DFT results

Q: What does r²SCAN ΔSCF on r²SCAN+rVV10 geometries give for a surface Ge atom (bonded to 3 Ge, and to Ga of the adsorbate; 0.2 Å below the adsorbate-free surface's top heavy atom) beside intact adsorbed GaEt3 on bare Ge(100), with buckled dimers (p(2×2)) (coverage 0.78 per nm²) (remark: its lab check passed, but had no case like this; a 3p hole stands in for the 3d one; at best metastable, as a reacted form is lower)?
A: The Ge 3d5/2 core-level binding energy (CLBE, from the surface's pre-adsorption vacuum level, aligned to one measured peak) is 33.44 eV, the Ge 3d5/2 core-level shift with respect to the substrate line is -0.36 eV, the initial-state Ge 3d5/2 chemical shift referenced to the substrate signal is -0.38 eV and the final-state contribution to the Ge 3d5/2 core-level shift relative to the substrate peak is 0.02 eV.

Q: What does HSE06 ΔSCF on r²SCAN+rVV10 geometries give for a surface Ge atom (bonded to H and 2 Ge, and to C of the adsorbate; 1.4 Å below the adsorbate-free surface's top heavy atom) beside reacted CO (inserted into a surface Ge-Si bond) on Si0.5Ge0.5(100) slab with one Si-bound OH and one Ge-bound H per dimer, alternating between the two sides of the row (coverage 0.82 per nm²) (remark: one random arrangement of the alloy; a 3p hole stands in for the 3d one; other products may be lower)?
A: The Ge 3d5/2 core-level binding energy (CLBE, from the surface's pre-adsorption vacuum level, aligned to one measured peak) is 33.74 eV and the Ge 3d5/2 core-level shift with respect to the substrate line is 0.32 eV.